DFT results

Q: What does PBEsol give for polar o-Hf0.5Zr0.5O2 co-doped on the cation sublattice with Y (3.12%) and Ta (3.12%) (zero pressure, single Hf15Zr15YTaO64 SQS realization, uniform (no nucleation or domain walls) switching via Pbcm with through-plane O displacement past the cations) (remark: not checked against measurements)?
A: The switching barrier is 150.2 meV per formula unit, the energy of the reversed state relative to the start, with the dopants left in place is 0.6 meV per formula unit and the spontaneous polarization (half the charge switched along c) is 67.1 μC/cm².

Task: estimate the r2SCAN result for a Hf substitutional on Si in 4H-carborundum (substitutional site 2a, coordination number 4 with C ligands, mean bond length at the site 1.88 Å).
Answer: Bader charge of the Hf atom (defect charge 0) 2.10 e